Calculated properties

Compound & Symmetry & System & Method & Remark & Result \\
\hline
W2C & P-31m & N trapped at a vacancy of C, the lowest of the inequivalent C sites & r²SCAN & not checked against measurements; the lowest interstitial has a host atom off its site, which may take a high barrier to reach; in the undisturbed crystal it would dissolve less, bind to vacancies more strongly and perhaps move faster; includes the vacancy's move to another kind of site & base-10 logarithm of the number of vacancies per host atom needed to bind half of the nitrogen atoms at 100 °C -15.1; base-10 logarithm of the number of vacancies per host atom needed to bind half of the nitrogen atoms at 400 °C -8.2; base-10 logarithm of the number of vacancies per host atom needed to bind half of the nitrogen atoms at 800 °C -4.9 \\
SiH2Cl2 adsorbed on bare GaSb(110) & - & coverage 0.63 per nm², intact & r²SCAN+rVV10 & this method missed its lab check; at best metastable, as a reacted form is lower in r2SCAN+rVV10 & E$_{ads}$ (negative for stable adsorption) -0.46 eV \\
orthorhombic YCoGe$_2$ & Cmcm & J ⟂ [100] within the (011) surface plane, single crystal, Fuchs-Sondheimer-type diffuse surfaces with p = 0 & r²SCAN + a Boltzmann size-effect model & not checked against measurements; its bulk resistivity comes from a calculation that missed its lab check & electrical resistivity as a 5 nm thin film at 295 K 97.4 micro-ohm cm; electrical resistivity as a 10 nm thin film at 295 K 76.2 micro-ohm cm; electrical resistivity as a 20 nm thin film at 295 K 65.3 micro-ohm cm \\
amorphous In-Ga-Zn-O (In:Ga:Zn = 2:1:2) & - & O atom (bonded to 1 In, 1 Ga and 1 Zn; 3.14 Å from the defect) at interstitial H (charge -1; as H on metal; nearest metals In at 1.8 Å, In at 2.2 Å, Ga at 2.7 Å, Zn at 2.8 Å and Ga at 2.9 Å) & HSE06 on r²SCAN geometries & such values missed their lab check; a learned potential made the glass; usually not the lowest form at this charge & ¹⁷O quadrupole coupling constant (C_Q) 4.38 MHz \\
amorphous In2O3 & - & reaction In-O + NH3 → In-NH2 + H-O of one molecule with one In-O bond, at one 2.21 Å bond picked for a low transition state, with the attacked In bonded to 5 O, and the leaving O to 4 In at angles of 86°, 94° and 146° to the bond & r²SCAN on r²SCAN+rVV10 geometries & barely checked against measurements; a learned potential made the glass; other bonds change too; probably about 0.2 eV too low, to judge by coupled cluster on molecules; the search is unsure in glasses with a metal; counted from a lower form of the glass & relative TS energy ΔE$_{TS}$ (w.r.t. the gas-phase reactant and guest-free glass) 1.03 eV \\
TS-2 of the water attack cleaving the Si–Si bond in Si(OH)$_3$-Si(SiH$_3$)$_3$, a silicon cluster model, in aqueous solution & - & 3 further explicit waters, in pure water, associative path; at this point: Si-Si breaks and H transfer & ωB97M-V/SMD//B3LYP-D4 & - & Wiberg bond order (WBO) of the silicon–silicon bond to the leaving group 0.20; intrinsic atomic orbital (IAO) charge on the Si center 1.88 e; intrinsic atomic orbital (IAO) charge of the departing silicon -0.55 e \\
clean monoclinic HfO$_2$(001) slab & - & surface Hf atom (bonded to 4 O and 2 H, and to Si of the adsorbate; 0.8 Å below the adsorbate-free surface's top heavy atom) beside intact adsorbed SiH4, θ = 0.95 nm⁻² & r²SCAN ΔSCF on r²SCAN+rVV10 geometries & its lab check passed, but had no case like this; the surface is metastable, as it has a lower form; its calibration, in a metal, may not carry over; at best metastable, as a reacted form is lower; a bond of the surface opens; less sure for a transition metal in a compound & binding energy E$_b$ of the hafnium 4f7/2 level with respect to the vacuum level of the surface without adsorbates (calibrated to one measured line) 22.03 eV \\
the reaction Mo(acac)3* + H* → Mo(acac)2* + Hacac* on Mo(110) precovered with 9.1 H per nm² & - & 1.75 nm² cell, Hacac: acetylacetone (enol), acac: acetylacetonate & rev-vdW-DF2 & the barrier may be too low, as DFT didn't follow the whole path; DFT didn't follow the whole path & molybdenum-oxygen distance in the activated complex (bond being broken) 2.99 Å; TS O···H distance (bond formation) 0.99 Å; imaginary frequency of the transition state (magnitude, rigid slab) 54 1/cm; net atomic Bader charges summed over the adsorbate in the transition state -1.97 e; ΔZPE‡ (forward) 0.06 eV \\
amorphous-phase Al$_3$O$_3$N & - & one N2 molecule, most stable location in one simulation box, center-to-nearest-atom distance in undisturbed glass: 2.15 Å, shortest contact: N···Al 2.36 Å & r²SCAN on r²SCAN+rVV10 geometries & not checked against measurements; a learned potential made the glass; for the intact gas, which may also react with the glass & E$_{sol}$ (vs. free gas, < 0 if bound) 2.44 eV \\
fivefold-coordinated site on CrF$_3$(01-12) & - & reaction Cr(hfac)2* + F* → Cr vacancy + CrF(hfac)2(g) at a top Cr atom (originally bonded to 5 F), cell area 1.27 nm² & r²SCAN+rVV10 & not checked against measurements; a state may be metastable; includes a rearrangement of the surface & ΔE$_{des}$ of the etch product 5.91 eV \\
interstitial H near the interface of amorphous Al2O3 on SnO(001) & - & 0.0 Å into the SnO from interface 1, bonded to 1 O at charge +1, bonded to 1 Sn at charge -1 & HSE06+D3(BJ) & one site in one model; a metastable level; includes a wider rearrangement of the stack; the H stays a proton, with its electrons on the stack's own atoms; this method missed its lab check; includes rebonding & configuration coordinate displacement ΔQ for the 0/-1 transition 13.9 amu^½ Å \\
ZB GaAs & - & Ga–Ga defect pair ($\mathrm{Ga_{As}}$–$\mathrm{Ga_{As}}$), charge 0, spin 1, about Cs symmetry, nucleus: As with 4 Ga at 2.45 to 2.47 Å, 3.98 Å from the atom with the most spin & HSE06 & the ground state is unsure; the isotropic part lacks core polarization; in a test radical the isotropic part was over 25% off the all-electron value & isotropic part of the ⁷⁵As hyperfine interaction 12.7 MHz; axial component T of the As-75 hyperfine tensor (A∥ = a$_{iso}$ + 2T) 9.36 MHz \\
substitutional Zr at the Si site 2.6 Å below the Si/Ti-terminated Ti$_5$Si$_3$(0001) surface & - & - & BEEF-vdW on rescaled rev-vdW-DF2 geometries & the same calculation in rev-vdW-DF2 missed its lab check on pure metals & substitutional energy of Zr at the Si site (μ_Zr and μ_Si from the pure solids) 3.60 eV; solute segregation energy (zero at the corresponding site 5.1 Å deep, negative where this site is more stable) -0.33 eV \\
thulium-doped o-HfO$_2$ (Pbcn), dopant content 6.25% of cation sites, compensating oxygen-vacancy content 1.56% of oxygen sites & - & stress-free, Hf$_{30}$Tm$_2$O$_{63}$ SQS supercell, one configuration & HSE06 on r²SCAN+rVV10 geometries & not checked against measurements; 4f levels left out & E$_{HOMO}$ − E$_{HOMO}$(polar Pca2_1 phase), anion-aligned -0.32 eV; CBM position referenced to the CBM of the polar Pca21 phase, using anion alignment -0.24 eV \\
Si–Ge bond oxidation in Si(OH)$_3$-Ge(SiH$_3$)$_3$ (SiGe model cluster) by aqueous HO$_2$⁻ & - & reactants plus 3 explicit H2O, etchant conc. 1 M, multistep oxidative route & PBE0-D3(BJ)/SMD//B3LYP-D4 & this method missed its lab check; another path, with a much lower barrier, may be taken instead; ωB97M-V's barriers for Ge and SiGe are far above those from measured etch rates & Gibbs energy of activation at 25 °C taken as the largest increase from the reactants or any preceding minimum 41.4 kJ/mol; log₁₀(k$_{TST}$/s⁻¹) per bond (25 °C, [etchant] = 1 M) 5.5 \\
the gas-phase oxidative addition Ni(CO)3 + SiHCl3 → NiH(SiCl3)(CO)3 & - & - & ωB97X-D3(BJ) & the bond is only partly broken in the product & q$_{Hirshfeld}$(Ni) in the product -0.08 e \\
oxygen vacancy near the interface of germanium (001) with GeO$_2$ & - & 0.6 Å into the amorphous GeO2 from interface 1, total charge 0, reaction: among the atoms of Ge-Ge + HCl, a step that breaks Ge-Ge and O-H and forms Ge-Cl, Ge-O, Ge-H and Ge-O & r²SCAN + harmonic transition-state theory & one path at one site in one model; a more direct path may be much lower; may include a change elsewhere in the stack; only H's modes are counted, with one too many at the saddle; no tunnelling; not checked against measurements & deuterium kinetic isotope effect (k$_H$/k$_D$) on the forward rate constant at 125 °C 3.0; deuterium kinetic isotope effect (k$_H$/k$_D$) on the forward rate constant at 400 °C 1.6; reverse-rate isotope ratio, H over D, at T = 125 °C 2.1; reverse-rate isotope ratio, H over D, at T = 400 °C 1.4 \\
gas-phase ligand-exchange reaction WBr5 + AlCl3 → WBr4Cl + AlBrCl2 & - & - & PBE0-D3(BJ)//ωB97X-D3(BJ) & not checked against measurements; strong spin-orbit coupling is left out & molar reaction enthalpy Δ$_r$H at T = 298 K 1.6 kJ/mol \\
layered hexagonal phase of Zn$_{0.67}$Mg$_{0.33}$O with a calcium cation fraction of 8.33%, constrained to stay flat & - & stress-free, Zn$_{28}$Mg$_{16}$Ca$_4$O$_{48}$ SQS supercell, one configuration & r²SCAN & not checked against measurements & cell parameter a 3.493 Å; unit-cell edge c 4.380 Å \\
gaseous Cu(NMe2)2 & - & name: bis(dimethylamido)copper & binary-encounter-Bethe (BEB) theory on G0W0 levels//ωB97X-D3(BJ) & not checked against measurements & electron-impact TICS at 50 eV 20.1 Å²; electron-impact TICS at 70 eV 21.5 Å²; electron-impact TICS at 100 eV 21.3 Å²; electron-impact TICS at 200 eV 17.7 Å²; electron-impact TICS at 500 eV 11.0 Å²; electron-impact TICS at 1000 eV 6.87 Å² \\
regular Hf atom (as a self-trapping site) near the interface of HfO2/SiO2 on Si(001) & - & 2.8 Å into the amorphous HfO2 from interface 3, the second interface of SiO2 with HfO2, at a site bonded to 5 O, Fermi level at the VBM of Si & HISS & one site in one model; not checked against measurements & energy to form charge state 0 from the neutral as-built site 0.00 eV \\
isolated slab with 12 metal-atom layers built from bulk ferroelectric Pca21 ZrO$_2$ in the (101) orientation & - & c as the polar axis, unpassivated, surface polarity assigned as cleaved & r²SCAN+rVV10 & this method missed its lab check; the film left that phase as it relaxed, and what it became depends on the search & percent change in the distance between cation planes 1 and 2 with respect to the bulk (counting from the positively polarized surface) -27.2 %; percent change in the distance between cation planes 2 and 3 with respect to the bulk (counting from the positively polarized surface) 20.5 %; percent change in the distance between cation planes 3 and 4 with respect to the bulk (counting from the positively polarized surface) -16.6 %; percent change in the distance between cation planes 4 and 5 with respect to the bulk (counting from the positively polarized surface) 14.1 %; percent change in the distance between cation planes 5 and 6 with respect to the bulk (counting from the positively polarized surface) -13.6 %; percent change in the distance between cation planes 6 and 7 with respect to the bulk (counting from the positively polarized surface) 12.9 % \\
HfZrO$_4$ & Pc & Sc–N defect pair ($\mathrm{Sc_{Hf}}$–$\mathrm{N_{O}}$), polar orthorhombic phase, Hf and Zr in alternate (001) planes, charge +1, spin 1/2, on the O site with 2 Hf and 1 Zr at a mean 2.11 Å, about C1 symmetry, nucleus: Zr with 7 O at 2.04 to 2.44 Å, 3.25 Å from the atom with the most spin & HSE06 & the isotropic part is numerically unsure by about 3 MHz; the isotropic part lacks core polarization & ⁹¹Zr Fermi contact term A$_{iso}$ -13.3 MHz \\
indium zinc oxide (amorphous, 1 In per 1 Zn) & - & O atom (neighbours Zn at 1.93 Å (which has 3 O), In at 2.19 Å (6 O), In at 2.20 Å (6 O), In at 2.32 Å (5 O); 2.56 Å from the defect) at an O vacancy (charge +2; the missing O was bonded to 2 In and 2 Zn; nearest metals Zn at 2.4 Å, In at 2.5 Å, Zn at 2.7 Å, In at 2.8 Å and Zn at 2.9 Å) & r²SCAN & not checked against measurements; a learned potential made the glass; without the cell's charged background, about 0.2 eV higher per unit of positive charge; with the core hole its sign may differ & initial-state oxygen 1s core-electron binding energy minus its mean value in the film without defects 0.53 eV; O 1s BE shift (initial state only, same atom, defective minus pristine) 0.77 eV \\
polar orthorhombic (Pca21) HfO2 with La on 3.12% of the cation sites and H on 1.56% of the anion sites & - & stress-free, one quasi-random Hf31LaO63H cell & r²SCAN+rVV10 & - & effective coordination number of lanthanum 7.0; mean La bond length 2.357 Å; effective coordination number of hafnium 6.8; mean Hf bond length 2.131 Å; effective coordination number of oxygen 3.4; mean O bond length 2.133 Å \\
α-cristobalite SiO2(101) with 4.9 single silanols per nm² & - & C atom (in CH2In; bonded to 2 H and In) of the adsorbed product of the step O-InMe2* → O-In(CH2)* + CH4 (earlier: InMe3 binds at O-H and loses Me as CH4), coverage 0.61 per nm² & HSE06 ΔSCF on r²SCAN+rVV10 geometries & not checked against measurements; the product may have lower forms & chemical shift ΔE$_b$ of the C 1s core level relative to C with 3 H and one In as bonded neighbours in an isolated In(CH3)3 molecule -0.97 eV \\
the reaction Cu(iPr-amd)* → Cu(CH3CH(CH2)NC(CH3)NCH(CH3)CH3)* + H* on Al-terminated θ-CuAl2(001) precovered with 1.1 iPr-amd per nm² & - & 1.83 nm² cell, iPr-amd: N,N'-diisopropylacetamidinate & rev-vdW-DF2 & this method missed its lab check on clean surfaces' barriers & E$_{TS}$ − E$_{IS}$, with the adsorbed reactant as initial state 1.60 eV; E$_a$,app (from the gas-phase reactant) -2.82 eV; change in transition-state energy from the clean surface, with both energies relative to the gas 0.04 eV \\
AlH2Cp adsorbed on Al/Ru-terminated RuAl(110) & - & - & rev-vdW-DF2 & an adsorbate's ring lies on the surface, and has nearly left its metal & d(Al_ads–Ru_surf), shortest 2.45 Å; shortest Al-Al bond length at the adsorbate/surface interface 2.57 Å; d(C_ads–Ru_surf), shortest 2.23 Å; d(H_ads–Ru_surf), shortest 1.70 Å; longest intra-adsorbate C-C bond length 1.53 Å; internal Al-C bond length of the adsorbate 2.03 Å \\
amorphous In-Ga-Zn-O (In:Ga:Zn = 2:3:1) & - & O atom (bonded to 2 In and 1 Ga; 3.92 Å from the defect) at interstitial H (charge -1; as H on metal; nearest metals In at 1.9 Å, In at 2.0 Å, Ga at 2.7 Å, In at 3.1 Å and Zn at 3.2 Å) & LAK on r²SCAN geometries & such values missed their lab check; a learned potential made the glass; usually not the lowest form at this charge; includes a lasting rearrangement of the glass & ¹⁷O quadrupole coupling constant (C_Q) 4.43 MHz \\
amorphous In-Ga-Zn-O (In:Ga:Zn = 1:2:1) & - & In atom (bonded to 6 O; 3.76 Å from the defect) at an O vacancy with one H 3.9 Å away (charge -1; as H on metal; the missing O was bonded to 2 Ga and 1 Zn; the metals nearest to the vacant site are Ga at 1.3 Å, Ga at 2.1 Å, In at 2.1 Å, Ga at 3.3 Å and Ga at 3.4 Å) & LAK on r²SCAN geometries & such values missed their lab check, which had only other elements; a learned potential made the glass; metals trap two of the electrons, and in HSE06 such forms are almost never as stable as charge +1 & C_Q(¹¹⁵In) 223 MHz \\
Si-I & - & Se–Au defect pair ($\mathrm{Se_{Si}}$–$\mathrm{Au_{Si}}$), charge +2, spin 1/2, about Cs symmetry, nucleus: Si with 3 Si at 2.32 to 2.35 Å and 1 Au at 2.41 Å, with the most spin & HSE06 & the isotropic part lacks core polarization & Si-29 contact hyperfine constant -68.9 MHz; ²⁹Si anisotropic hyperfine parameter b (with A∥ = a + 2b) -31.0 MHz \\
cyclo-C(CO)CHCHCHCH adsorbed on Ir(100) & - & - & detailed balance with unit sticking on RPBE//rev-vdW-DF2 & the same calculation in rev-vdW-DF2 missed its lab check on binding energies & log10 of the desorption rate constant in s⁻¹ at 200 °C -6.4; log10 of the desorption rate constant in s⁻¹ at 300 °C -2.0; log10 of the desorption rate constant in s⁻¹ at 400 °C 1.0 \\